Calculated properties

1. BiRhTe (P213), temperature: 600, bands: hse06, doping: 20: Boltzmann transport with scattering in proportion to the density of states (r2SCAN's bands fitted to HSE06's, with spin-orbit coupling) Seebeck coefficient α with DOS-proportional scattering at an n-type carrier density of 10²⁰ cm⁻³ and 600 K -193 μV K⁻¹, thermopower at p = 10²⁰ cm⁻³ and T = 600 K with a scattering rate proportional to the density of states 143 μV K⁻¹
2. Ga$_2$GeSe (I$\bar{4}$2d, tetragonal), temperature: 600, bands: hse06, doping: 20: Boltzmann transport with scattering in proportion to the density of states (r2SCAN's bands fitted to HSE06's, with spin-orbit coupling) Seebeck coefficient α with DOS-proportional scattering at an n-type carrier density of 10²⁰ cm⁻³ and 600 K 49 μV K⁻¹, thermopower at p = 10²⁰ cm⁻³ and T = 600 K with a scattering rate proportional to the density of states 161 μV K⁻¹